1. As2 Ga1 In3 Sb2 (P3m1): r2SCAN+D3(BJ) (remark: doubtful: it includes the strain energy of another functional's geometry) E_form -0.23 eV/atom
2. dicalcium nitride (R-3m): rev-vdW-DF2 E_form -0.90 eV/atom
3. W-Co-Al compound W2CoAl3 (R-3m): DFT (PBEsol) E_form -0.24 eV/atom
4. magnesium lead selenide MgPbSe2 (P4/mmm): hybrid DFT (HSE06) (remark: doubtful: it includes the strain energy of another functional's geometry) E_form -0.87 eV/atom
5. Co-Ag-Cu compound Co3AgCu4 (Cm): DFT (r2SCAN) E_form 0.22 eV/atom
6. zinc selenate (I4_1/a): WC (remark: doubtful: it includes the strain energy of another functional's geometry) E_form -0.85 eV/atom; vs expt.: ZnSeO4 (phase not stated): formation enthalpy = -664.73 kJ/mol (298.15 K, solution calorimetry)
7. yttrium tantalum oxide YTa3O9 (Pnma): DFT (PBEsol) E_form -3.10 eV/atom
8. lithium selenide LiSe8 (Cm): DFT (r2SCAN) E_form -0.07 eV/atom
9. I1 P1 Sr1 Zr1 (R3m): MACE-MPA-0 (machine-learned potential) E_form -1.07 eV/atom
10. strontium titanium niobium oxide Sr2TiNbO6 (Fm-3m): DFT (LDA) (remark: doubtful: it includes the strain energy of another functional's geometry) E_form -3.53 eV/atom
11. Pt3Tl2SeS (R3m): hybrid DFT (HSE06) (remark: doubtful: it includes the strain energy of another functional's geometry) E_form -0.34 eV/atom
12. Pt2ZnSi2 (C2/m): DFT (LDA) E_form -0.53 eV/atom